Computed values

HfZrCN [P4/mmm], (1 1 0) surface plane, 9.2 Å slab by PBE -> work function 3.00 eV
PdAuAg6 [P4/mmm], neutral Au_{Pd}, relative to the pure elements, supercell of 32 atoms by r²SCAN -> defect formation energy 0.09 eV